{"formula": "Nb₃CrAl₂C₂", "sg": "#156", "case": "Sn-for-Al substitution (15-fold site), 1/8 substitution", "xc": "HSE06 hybrid DFT", "ΔE_sub [eV]": 0.60}
{"formula": "ZrIr2Zn", "sg": "Fm-3m", "xc": "r2SCAN meta-GGA", "average DOS within approximately ±0.4 eV of the Fermi level [states/eV per atom]": 0.182}
{"formula": "BaLaTe₂", "sg": "#123", "xc": "HISS", "average DOS within approximately ±0.4 eV of the Fermi level [states/eV per atom]": 0.375}
{"formula": "(010) MgHg₂SSe₂ surface", "sg": "#36", "case": "10.9 Å thick", "xc": "HSE12", "calculated band gap [eV]": 2.09}
{"formula": "(110) CrIr₅ surface", "sg": "#123", "case": "5.7 Å thick", "xc": "r2SCAN meta-GGA", "average DOS within approximately ±0.2 eV of the Fermi level [states/eV per atom]": 1.183, "near-E_F spin polarization [%]": 6.60, "largest local magnetic moment (spin contribution) [μB]": 3.314}
{"formula": "CaCuBi", "sg": "P-62m", "case": "(10-10) surface, 12.4 Å film", "xc": "PET-MAD-S 1.6 (machine-learned potential)", "surface energy [J/m2]": 0.72}
{"formula": "ScZrP₂", "sg": "#166", "xc": "DFT (PBEsol)", "frequency of the lowest Γ-point optical mode (negative values denote imaginary frequencies) [cm-1]": 181.1}
{"formula": "SnGe7", "sg": "Imm2", "xc": "DFT (PBEsol)", "average DOS within approximately ±0.4 eV of the Fermi level [states/eV per atom]": 0.085}
{"formula": "Ti₂Pd₂Sn", "sg": "#166", "xc": "PET-OMat-S (machine-learned potential)", "elastic constant C11 [GPa]": 212.4, "elastic constant C12 [GPa]": 108.9, "elastic constant C13 [GPa]": 87.03, "elastic constant C33 [GPa]": 215.5, "elastic constant C44 [GPa]": 29.00}
{"formula": "Ca3SnSe4", "sg": "P4/mmm", "xc": "DFT (PBEsol)", "V/N [Å^3/atom]": 25.7}
{"formula": "Ni₆In₂C", "sg": "#225", "case": "neutral C-site vacancy, 36-atom supercell", "xc": "HISS", "average DOS within approximately ±0.4 eV of the Fermi level [states/eV per atom]": 0.294}
{"formula": "Na2TiO3", "case": "(001) film, about 8 Å thick, with K for the outermost Na", "xc": "DFT (PBEsol)", "ionisation energy [eV]": 4.07}
{"formula": "(311) PtIn₂ surface", "sg": "#225", "case": "3.8 Å thick", "xc": "HSE12", "calculated band gap [eV]": 0.00}
{"formula": "(010) Sr₃SiCl₂ surface", "sg": "#71", "case": "13.2 Å thick", "xc": "TM", "ionisation energy [eV]": 1.92}
{"formula": "CsRb₂Cr₃Se₆", "sg": "#8", "xc": "r²SCAN+rVV10", "largest local magnetic moment (spin contribution) [μB]": 3.119, "E_mix (ref. RbCrSe₂ and CsCrSe₂, both R3m) [meV atom⁻¹]": 4.439}
{"formula": "In5As2Sb3", "sg": "Cm", "case": "(010) surface, 6.7 Å film", "xc": "DFT (PBEsol)", "CBM depth below vacuum [eV]": 4.51}
{"formula": "RhNbO4", "sg": "P2/c", "xc": "MACE-MPA-0 (machine-learned potential)", "frequency of the lowest Γ-point optical mode (negative values denote imaginary frequencies) [cm-1]": 86.16}
{"formula": "La₂Ni₃IrGe₄", "sg": "#35", "case": "As-for-Ge substitution (next to 2 Ir and 2 Ni), 1/12 substitution", "xc": "r²SCAN+SOC", "average DOS within approximately ±0.4 eV of the Fermi level [states/eV per atom]": 0.626}
{"formula": "(11-20) Cr₂RhN surface", "sg": "#160", "case": "8.0 Å thick", "xc": "HSE06 hybrid DFT", "calculated band gap [eV]": 0.00}
{"formula": "V5Pd7", "sg": "C2/m", "case": "(110) surface, 10.3 Å film", "xc": "HSE06 hybrid DFT", "remark": "doubtful: it includes the strain energy of another functional's geometry", "surface energy [J/m2]": 1.99}
{"formula": "(11-20) CdInSbS surface", "sg": "#160", "case": "4.4 Å thick", "xc": "DFT (PBEsol)", "surface energy [J/m2]": 0.28}
{"formula": "MoSi₃C₄", "sg": "#25", "case": "Ga-for-Si substitution (site 2 of 2), dopant: Ga, 8.33%", "xc": "r2SCAN meta-GGA", "unit-cell edge length a [Å]": 3.080, "b-axis lattice constant [Å]": 6.336, "unit cell dimension c [Å]": 4.565, "mean distance between the dopant and its 4 nearest neighbours [Å]": 2.006, "volume change per atom [%]": 1.220}
{"formula": "Be2Cd3SSe4", "sg": "Imm2", "xc": "mBEEF", "remark": "doubtful: it includes the strain energy of another functional's geometry", "ΔH_f [eV per atom]": -0.72}
{"formula": "Ti3MoRuCo", "sg": "P4mm", "case": "neutral Ti vacancy (next to 4 Co, 4 Ru and 6 Ti), 24-atom cell, from the pure elements", "xc": "WC", "remark": "doubtful: it includes the strain energy of another functional's geometry", "E_form [eV]": 4.07}
{"formula": "ordered Cd₀.₅Zn₀.₅O", "sg": "#160", "case": "Cl-for-O substitution (next to 3 Cd and 1 Zn), 1/16 substitution", "xc": "HSE06 hybrid DFT", "remark": "doubtful: it includes the strain energy of another functional's geometry", "ΔE_sub [eV]": 1.52}
{"formula": "TiMnFePt", "sg": "F-43m", "xc": "DFT (PBEsol)", "V/N [Å^3/atom]": 13.4}
{"formula": "FePdNi", "sg": "I4mm", "case": "(100) surface, 5.2 Å film", "xc": "HSE06 hybrid DFT", "magnetic moment [μ_B/atom]": 1.49}
{"formula": "Ag₈CuIn₅", "sg": "#156", "xc": "r2SCAN meta-GGA", "unit-cell edge length a [Å]": 3.074, "unit cell dimension c [Å]": 33.57}
{"formula": "Ba₄Ag₂Ga", "sg": "#166", "case": "Pb-for-Ag substitution, 1/8 substitution", "xc": "HSE06 hybrid DFT", "ΔE_sub [eV]": -0.81}
{"formula": "SnGe₁₁", "sg": "#157", "case": "neutral Ge-site vacancy (site 3 of 5), 36-atom supercell", "xc": "r2SCAN meta-GGA", "avg. 1NN radial relaxation around the defect (+ outward, − inward) [Å]": -0.232, "largest host-atom relaxation distance [Å]": 0.653}
{"formula": "V₆RhCu", "sg": "#200", "case": "neutral C at an interstitial site, 32-site supercell, all Δμ = 0 relative to the elemental phases", "xc": "r²SCAN+D3(BJ)", "remark": "doubtful: it includes the strain energy of another functional's geometry", "E_form [eV]": 0.97}
{"formula": "ordered HfAl₀.₅Ga₂.₅", "sg": "#65", "xc": "MACE-MPA-0 (machine-learned potential)", "V/N [Å^3/atom]": 17.0}